Computed values

DFT (LDA) gives polar orthorhombic (Pca21) HfO₂ with Co on 6.25% of the cation sites and compensating vacancies on 3.12% of the O sites (no applied stress, one quasirandom Hf₃₀Co₂O₆₂ supercell, single-domain homogeneous reversal, Pbcm-mediated, O crossing from one side of the cation planes to the other) (remark: the same calculation in r2SCAN+rVV10 missed its lab check; real films switch at far lower fields) a theoretical intrinsic coercivity from the steepest slope of the polarization-reversal path, forward of 16.7 MV/cm and a backward intrinsic coercive field (maximum-slope estimate from the switching path) of 16.8 MV/cm.
r2SCAN+rVV10 predicts that polar orthorhombic (Pca21) HfO2 with Al on 6.25% of the cation sites and compensating vacancies on 1.56% of the O sites (stress-free, one quasi-random Hf30Al2O63 cell) has a Q_Bader(Al), mean of 2.59 e, a Q_Bader(Hf), mean of 2.73 e and a Q_Bader(O), mean of -1.38 e.
r2SCAN with spin–orbit coupling + Boltzmann transport with a constant mean free path predicts that Nb₃S₄ in P6₃/m, no. 176 (relaxed using the r2SCAN functional) (remark: the same calculation in r2SCAN missed its lab check; the mean Hall coefficient's sign depends on the scattering that is assumed; so anisotropic that a polycrystal's value can lie far from the mean) has a 295 K ordinary Hall coeff. (low field, B along a, − for electrons, + for holes) of 1.52 ×10⁻¹⁰ m³/C, a low-field ordinary Hall coefficient RH at 295 K for B ∥ c of 16.4 ×10⁻¹⁰ m³/C and a directionally averaged low-field Hall coefficient R0 at T = 295 K of 6.50 ×10⁻¹⁰ m³/C.
transition-state theory on rev-vdW-DF2//r2SCAN+rVV10 gives the reaction [C4H9S]* + Mo(NMe2)4 → NMe2* + [C4H9S]Mo(NMe2)3 (Mo(NMe2)4 = tetrakis(dimethylamido)molybdenum) at a full inhibitor layer of butanethiol (bound by BuSH → C4H9S* + ½ H2; 5.6 per nm²), less one molecule per cell, on bare TiN(100) (1.78 nm² cell, gas at 10 Pa) (remark: not checked against measurements; from a constrained structure, not a true saddle; its electronic state is in doubt; the reference layer relaxed to a lower form; with estimated vibrations) an Arrhenius activation energy of the surface reaction starting from the adsorbed state at 250 °C of 4.09 eV, a lg(k/s⁻¹) for the reaction starting from the adsorbed state, 250 °C of -31.4 and a base-10 logarithm of the reactive sticking coefficient, 250 °C of -44.8.
HSE06 on r2SCAN+rVV10 geometries predicts that centrosymmetric orthorhombic (Pbcn) HfO₂ with Mn dopants on 3.12% of the metal sites and dopant-compensating vacancies on 1.56% of the O sites (no applied stress, one SQS realization with cell contents Hf₃₁MnO₆₃) (remark: not checked against measurements) has a theoretical VBM–CBM gap (counting any defect levels) of 3.16 eV.
HSE06 on r2SCAN+rVV10 geometries gives B-doped antipolar orthorhombic Pbca HfO₂ with 12.5% B on the cation sites and 3.12% charge-compensating O vacancies on the O sites (no applied stress, one SQS realization with cell contents Hf₂₈B₄O₆₂) (remark: not checked against measurements) a theoretical VBM–CBM gap (counting any defect levels) of 5.58 eV.
RPBE//rev-vdW-DF2 gives the decomposition of adsorbed Ir(cyclo[CCHCHCHCH])(CO)₂ to adsorbed Ir(CO)₂ and adsorbed cyclo[CCHCHCHCH] on the Al/Ir termination of IrAl(110) a forward activation barrier from the adsorbed reactant of 0.88 eV.
DFT-PBEsol predicts that Clᵢ diffusion in β-Ga₂O₃ in C2/m, no. 12 (path: the lowest for long-range travel along one line, charge -1) (remark: a rival form or path lies close; not checked against measurements) has a minimum eigenvalue of ΔPij = Pij(saddle) − ⟨Pij(ground state)⟩, averaged over orientations, P being the elastic dipole tensor (positive for expansion) of -3.7 eV, an intermediate principal value of the saddle-point elastic dipole tensor relative to the orientation-averaged ground state (positive = expansive) of -1.4 eV and a ΔP_max, largest principal elastic dipole of the transition state after subtracting the orientation-averaged ground-state dipole (positive for dilatation of the crystal) of 6.1 eV.
r2SCAN (VASP) gives Ir substituting for Al at the (111) coherent twin boundary in Al in Fm-3m, no. 225 (remark: not checked against measurements) an E_seg at the site nearest the fault plane, negative for binding of 0.002 eV and an E_seg at the most stable site near the fault, negative for binding of -0.026 eV.
r2SCAN ΔSCF on r2SCAN+rVV10 geometries predicts that a Zr atom (in C12H34N4Zr; bonded to 4 N, and to O of the surface) of reacted Zr(NEtMe)4 (turned into C12H34N4Zr (with H2 from the slab, on O)) on α-cristobalite SiO2(101) with 4.9 single silanols per nm² (coverage 0.61 per nm²) (remark: not checked against measurements; other products may be lower; less sure for a transition metal in a compound) has a core-level Zr 3d5/2 binding-energy shift (relative to Zr bonded to 4 N in gaseous Zr(NEtMe)4) of 1.75 eV, an initial-state part of the Zr 3d5/2 shift (relative to Zr bonded to 4 N in gaseous Zr(NEtMe)4) of 2.13 eV and a final-state (screening) part of the Zr 3d5/2 shift (relative to Zr bonded to 4 N in gaseous Zr(NEtMe)4) of -0.38 eV.
HSE06+rVV10 on r2SCAN+rVV10 geometries predicts that a single Cu adatom on suspended graphene containing a divacancy with its 4 edge atoms alternately replaced by N and O (remark: not checked against measurements; leaving the opening costs more) has a barrier to cross the sheet from its landing position of 0.07 eV.
r2SCAN+rVV10 predicts that the band of the bend of SiH bonded to three Si (10 modes per cell) at the reacting site before the step Si-H* + SiMe3(NMe2) → Si-SiMe3* + HNMe2 on fully H-covered Si(111) surface (one terminal H per first-layer Si) (slab model with a cell area of 1.2 nm²) has a min. harmonic freq. in the band of 620 cm^-1 and a highest harmonic frequency in the band of 637 cm^-1.
collision-limit rate theory on PW6B95-D3(BJ)//ωB97X-D3(BJ) gives the gas-phase abstraction BCl3 + H → BCl2 + HCl (remark: no saddle was found, and the real rate may be far lower) an upper bound on log10 k_HPL at 100 °C (k in cm³/molecule/s) of -15.7, an upper bound on log10 k_HPL at 200 °C (k in cm³/molecule/s) of -13.8, an upper bound on log10 k_HPL at 300 °C (k in cm³/molecule/s) of -12.5 and an upper bound on log10 k_HPL at 400 °C (k in cm³/molecule/s) of -11.7.
ωB97M-V//ωB97X-D3(BJ) gives the gas-phase dissociative ionization e⁻ + HNsBu2 → CH3CH2CHNHCH(CH3)CH2CH3 + CH3⁺ + 2 e⁻ (parent molecule: di-sec-butylamine) a thermodynamic threshold energy at 0 K of 13.15 eV.
DD-r2SCAN predicts that interstitial O next to interstitial O in bixbyite In2O3 in Ia-3 (in its lowest form at each charge) (remark: not checked against measurements) has a relaxation volume (charge state +1, electron reservoir at the VBM) of 17.2 Å³ and a relaxation volume for q = +1, EF at the CBM of 22.9 Å³.
HSE06 on r2SCAN geometries gives an O atom (neighbours Ga at 1.86 Å (which has 4 O), Zn at 1.95 Å (4 O), Zn at 2.07 Å (2 O), In at 2.43 Å (6 O); 3.3 Å from the defect) at an O vacancy holding one H (charge -1; as H on metal; the missing O was bonded to 2 In and 2 Zn; nearest metals In at 2.2 Å, In at 2.2 Å, Zn at 2.5 Å, Zn at 2.9 Å and Zn at 3.0 Å) in amorphous oxide with a metal composition of In:Ga:Zn = 2:1:2 (remark: such values missed their lab check; a learned potential made the glass; it may ionize in a larger cell; metals trap two of the electrons, and in HSE06 such forms are almost never as stable as charge +1; includes a lasting rearrangement of the glass; the sign means little, as η is near 1) a ¹⁷O quadrupole coupling constant (C_Q) of -1.92 MHz and an electric field gradient asymmetry parameter of 0.87.
r2SCAN+rVV10 gives the reaction [C6H6N]* + Hf(OtBu)4 → OtBu* + [C6H6N]Hf(OtBu)3 (Hf(OtBu)4 = tetrakis(tert-butoxo)hafnium) at a full inhibitor layer of aniline (bound by aniline → C6H6N* + ½ H2; 5.4 per nm²) on clean Cu(111) (1.48 nm² periodic slab model) (remark: not checked against measurements; a surface atom is drawn up, over an unknown barrier; an inhibitor lifts off the surface, over an unknown barrier; an unconfirmed saddle) an apparent barrier (transition state vs. separated reactants) of 1.98 eV and an activation barrier from the adsorbed state of 2.70 eV.
r2SCAN-D4//ωB97X-D3(BJ) predicts that gaseous InCl2(NMe2) (name: dichloro(dimethylamido)indium) (remark: not checked against measurements) has a vertical IP of 8.29 eV, an adiabatic ionization potential of 7.80 eV, a vertical electron affinity of 0.51 eV, an EA_adiab of 1.98 eV and a vertical electron detachment energy of the anion of 2.60 eV.
B2GP-PLYP-D3(BJ)//ωB97X-D3(BJ) predicts that the gas-phase dissociative ionization e⁻ + Ir(acac)(C4H6) → Ir(C4H6) + acac⁺ (rearranged) + 2 e⁻ (acac: acetylacetonato, ligand: butadiene) (remark: not checked against measurements) has a thermodynamic threshold energy at 0 K of 13.73 eV.
RPBE gives oxygen in an interstitial position in PtAl₂ in Fm-3m, no. 225 (remark: not checked against measurements) a formation energy relative to the most stable O site in the extreme Pt-rich limit, where a native defect has zero formation energy of 0.00 eV, a formation energy relative to the most stable O site in the extreme Al-rich limit, where a native defect has zero formation energy of 1.32 eV and a ΔEf relative to the most stable O site (midpoint chemical potentials) of 0.61 eV.
optB88-vdW//r2SCAN+rVV10 gives the reaction HfCp2Me2 → C12H15Hf* + H* (by C-H scission; HfCp2Me2 = bis(cyclopentadienyl)dimethylhafnium) on clean Pt(111) (1.07 nm² periodic slab model) (remark: r2SCAN+rVV10 missed its lab check on barriers; a lower, reacted state exists; its electronic state is in doubt) an activation barrier from the adsorbed state of 0.43 eV.
transition-state theory on ωB97M-V//r2SCAN+rVV10 gives the reaction Hf(NMe2)4 → HfC8H24N4(H2)* (in which the surface's O-H bond parts, with what it took from the surface in brackets; Hf(NMe2)4 = tetrakis(dimethylamido)hafnium) at a full inhibitor layer of bis(dimethylamino)dimethylsilane (bound by SiMe2(NMe2)2 + H* → SiC4H12N* + C2H7N; 3.1 per nm²), less one molecule per cell, on amorphous Ta₂O₅ film surface with an areal OH density of 4.7/nm² (1.27 nm² periodic slab, gas held at 10 Pa) (remark: not checked against measurements; a lower path may exist; from a constrained structure, not a true saddle; one patch of a glass that a learned potential made; the slab has a lower form; with estimated vibrations) a common logarithm of the net per-site reaction rate in s⁻¹ at 150 °C, competition from other reactions ignored of -6.0, a common logarithm of the net per-site reaction rate in s⁻¹ at 250 °C, competition from other reactions ignored of -6.1 and a common logarithm of the net per-site reaction rate in s⁻¹ at 350 °C, competition from other reactions ignored of -6.2.
ωB97M-V with measured sublimation enthalpies and rev-vdW-DF2's formation energy of the solid predicts that the reaction Pt(CH3)2(cod)(g) + SiH3CH3(g) → PtSi(s) + 11/2 C2H2(g) + 13/2 H2(g) (cod: 1,5-cyclooctadiene) (remark: this method missed its lab check) has a reaction enthalpy at 298 K of 11.09 eV.
PBE0-D3(BJ)//ωB97X-D3(BJ) predicts that the reaction CCl₂Br(g) → CClBr(g) + Cl(g) (remark: not checked against measurements) has a D_0 of 3.14 eV.
PBE0-D3(BJ)//ωB97X-D3(BJ) predicts that the gas-phase dissociative electron attachment e⁻ + BHMe → BH + CH3⁻ (remark: not checked against measurements) has a thermodynamic threshold energy at 0 K of 3.96 eV.
r2SCAN+rVV10//rev-vdW-DF2 gives the reaction WCl5(g) + 9/2 SiH2Cl2(g) → WSi2(s) + 5/2 SiCl2(g) + 9 HCl(g) (remark: this method missed its lab check, putting depositions too far uphill) a reaction energy from total electronic energies of 7.11 eV, a free energy of reaction, ΔGr, at 200 °C and a partial pressure of 1 bar for each gas of 3.13 eV, a free energy of reaction, ΔGr, at 300 °C and a partial pressure of 1 bar for each gas of 2.36 eV and a free energy of reaction, ΔGr, at 400 °C and a partial pressure of 1 bar for each gas of 1.59 eV.
PBEsol on r2SCAN geometries predicts that substitutional copper on the niobium site in Nb₄N₃ in I4/mmm, no. 139 (lowest of the nonequivalent sites, elemental-reference or zero-vacancy-energy bounds for the rich limits, equilibrium with other compounds disregarded) (remark: not checked against measurements) has a solution energy of Cu under Nb-rich conditions, relative to bulk Cu of 2.67 eV and a solution energy of Cu under N-rich conditions, relative to bulk Cu of 0.63 eV.
ωB97M-V/SMD//B3LYP-D4 with 12 explicit outer waters gives [Mn(NH₃)₃(H₂O)₃]2+ (solvent: water) (sextet state, octahedral geometry) a net intrinsic atomic orbital charge of the outer-sphere water molecules of 0.38 e.
PBE0-D3(BJ)//ωB97X-D3(BJ) predicts that the gas-phase reaction Si(OCH3)3(CH2CH2CH3) + Si(O)(OSiH3)3 → Si(OCH3)3(CH2CHCH3) + Si(OH)(OSiH3)3 (second reactant: a molecular model of a non-bridging oxygen, which is an Si-O radical; surface modeled: silica) (remark: not checked against measurements) has a ΔrH(298 K) of -111.4 kJ mol⁻¹.
r2SCAN-D4/SMD//B3LYP-D4 predicts that the aqueous cleavage of the Si-H bond of Si-H on the dimer of a nine-atom cage cut from Si(100) and capped with H (a cluster model of silicon) by water (3 additional explicit water molecules, pure water, associative mechanism) (remark: this method missed its lab check) has a ΔG of the reactant complex vs. separated reactants (25 °C) of 21.0 kJ mol⁻¹, a ΔG(INT) vs. separated reactants (adduct, 25 °C) of 104.2 kJ mol⁻¹, a Gibbs free energy of TS2 (Si–H cleavage and 2 H transfers) relative to the separated reactants at 25 °C of 114.9 kJ mol⁻¹ and a Gibbs energy ΔG of the post-reactive complex relative to the reactants at infinite separation (25 °C) of -25.1 kJ mol⁻¹.
transition-state theory on r2SCAN+rVV10 (no better than guessing on published processes) predicts that the initial uptake of dichlorobis(cyclopentadienyl)hafnium after the inhibitor acetic acid (100 Pa; a layer with a one-molecule gap in each cell wherever it stays) on W(110) (clean) vs. a-SiO₂ (4.1 OH nm⁻²) (p_precursor = 10 Pa) (remark: this method missed its lab check on sticking probabilities; first steps on ideal surfaces, not a film's selectivity; one patch of a glass that a learned potential made; the limits are for a further step that takes 1 s or no time; the reference surface relaxed to a lower form; the slab has a lower form; this approach missed its lab check on selectivity; uptake on SiO2 may be too high; uptake on W(110) is rough) has a lower bound on the uptake rate on W(110) relative to that on SiO₂ at 250 °C, as log10 of -15.0 and an upper limit of the common logarithm of the uptake rate on W(110) divided by that on SiO₂, 250 °C of -12.5.
r2SCAN+rVV10 predicts that the reaction Y-O + HF → Y-F + H-O of one molecule with one Y-O bond in non-crystalline Y₂Si₂O₇ (at one 2.22 Å bond picked as typical, with the attacked Y bonded to 7 O, and the leaving O to 1 Si and 2 Y at angles of 100° and 131° to the bond, before the molecule comes) (remark: a learned potential made the glass) has a q_Bader(attacked Y) of 2.28 e and a net Bader charge on the departing O of -1.57 e.